Calculated properties

Calculations on Mg2Pd3Pt (space group #65) with DFT (PBEsol) yield a density of states within about 0.2 eV of the Fermi energy of 0.473 states/eV per atom, a shear modulus (VRH average) of 53.73 GPa, a Hill-averaged Young's modulus of 143.3 GPa, a Poisson's ratio (Voigt–Reuss–Hill average) of 0.334, an aggregate compressional wave velocity VP of 4.578 km s⁻¹ and an isotropic aggregate VS of 2.288 km s⁻¹. Calculations on Ba2F2IrNb2Rh (space group #115) with vdW-DF3-opt2 yield a density of states within about 0.2 eV of the Fermi energy of 0.941 states/eV per atom. Calculations on HfNSc (space group #187) (at 2.5 gigapascals) with LAK yield a density of states within about 0.2 eV of the Fermi energy of 0.346 states/eV per atom. Calculations on Ge3TaTiV (space group #44) with optB88-vdW yield a density of states within about 0.2 eV of the Fermi energy of 0.860 states/eV per atom. With BEEF-vdW, we obtain for CTa2Zn2 (space group #166) a density of states within about 0.2 eV of the Fermi energy of 0.413 states/eV per atom. With LAK, we obtain for PdPtTlZr (space group #216) a density of states within about 0.2 eV of the Fermi energy of 0.591 states/eV per atom and a ⟨vF⟩ of 4.787 10⁵ m/s. Calculations on AlCo3Rh3Ta (space group #38) (+2.25% [001]/[010] shear strain) with AM05 yield a density of states within about 0.2 eV of the Fermi energy of 0.999 states/eV per atom. Calculations on Ba2Pd3 (space group #166) with DFT (PBEsol) yield a density of states within about 0.2 eV of the Fermi energy of 0.158 states/eV per atom. With DFT (r2SCAN), we obtain for GeMo3Si5 (space group #107) a density of states within about 0.2 eV of the Fermi energy of 0.073 states/eV per atom. With r2SCAN+D3(BJ), we obtain for YZnSn (space group P63/mmc) a density of states within about 0.2 eV of the Fermi energy of 0.420 states/eV per atom. Calculations on Mn4NbZr (space group #216) (FM configuration) with rev-vdW-DF2 yield a density of states within about 0.2 eV of the Fermi energy of 1.313 states/eV per atom, a degree of spin polarisation around EF of 11.36 % and a highest spin magnetic moment among all atomic sites of 0.748 Bohr magnetons. Calculations on LaCuAuGa2 (space group I-4m2) with PBEsol+D3(BJ) yield a density of states within about 0.2 eV of the Fermi energy of 0.577 states/eV per atom.